Lu$_3$GeV$_7$WO$_{24}$ (space group P1)
functional: HSE06
formation energy: -2.67 eV/atom

PdAl2Se3 (space group Cc)
functional: r2SCAN
formation energy: -0.72 eV/atom

Sr2Al3O6 (space group I-43m)
functional: r2SCAN
formation energy: -3.17 eV/atom

Sc$_{35}$Al$_{12}$N$_{25}$ (space group C2/m)
functional: r2SCAN
formation energy: -1.63 eV/atom

TlCl (space group Pm-3m)
functional: r2SCAN+rVV10
formation energy: -1.21 eV/atom
expt.: formation enthalpy = -204.1 kJ/mol (298 K)

Li4Ba6Mg2NF17 (space group Cmmm)
functional: r2SCAN
formation energy: -3.60 eV/atom

Ba10CuB5N12 (space group I-42m)
functional: r2SCAN
formation energy: -1.07 eV/atom

Mg(BF$_4$)F (space group C2/c)
functional: r2SCAN+rVV10
formation energy: -3.42 eV/atom

Cu10Al10Te3S17 (space group Pm)
functional: SCAN
formation energy: -0.84 eV/atom

W$_2$Mo$_2$C$_3$ (space group Pmn2$_1$)
functional: r2SCAN
formation energy: -0.05 eV/atom

Mo$_2$CS$_2$ (space group Cmcm), ISPIN = 1
functional: r2SCAN
formation energy: -0.14 eV/atom

Ag2Ti8N9 (space group P-3m1)
functional: r2SCAN
formation energy: -1.60 eV/atom